According to DFT (r2SCAN), MgSeO₃ (magnesium selenite) (Pnma) has a density of 4.42 g/cm^3, a decomposition energy (negative if stable) of 37 meV per atom and an E_coh per atom of 4.31 eV atom⁻¹.

According to DFT (r2SCAN), Al1 Re2 Si3 (P4mm) has a density of 10.11 g/cm^3, a decomposition energy (negative if stable) of 99 meV per atom, an E_coh per atom of 5.80 eV atom⁻¹ and a density of states at the Fermi energy of 0.27 per eV per atom.

According to DFT (r2SCAN), CaPr2In3 (P4/mmm) has a density of 6.33 g/cm^3, a decomposition energy (negative if stable) of 17 meV per atom and a density of states at the Fermi energy of 0.64 per eV per atom.

At the DFT (r2SCAN) level, Br1 La1 Pt1 (P2₁3) shows a density of 7.71 g/cm^3, a decomposition energy (negative if stable) of 354 meV per atom and an E_coh per atom of 4.99 eV atom⁻¹.

At the DFT (r2SCAN) level, Ca2 O6 Ta1 Tm1 (Imm2) shows a density of 6.19 g/cm^3 and a decomposition energy (negative if stable) of 152 meV per atom.

According to DFT (r2SCAN), Fe1 Na1 Nd1 O6 W1 (P2₁) has a density of 7.01 g/cm^3 and a decomposition energy (negative if stable) of 21 meV per atom.

According to DFT (r2SCAN), C4 N6 (Cmce) has a density of 1.49 g/cm^3, a decomposition energy (negative if stable) of 716 meV per atom and an E_coh per atom of 5.21 eV atom⁻¹.

At the r²SCAN+rVV10 level, As1 Cu2 S4 (I4̄2m) shows a density of 4.03 g/cm^3, a decomposition energy (negative if stable) of 74 meV per atom, an E_coh per atom of 3.57 eV atom⁻¹ and a density of states at the Fermi energy of 0.80 per eV per atom.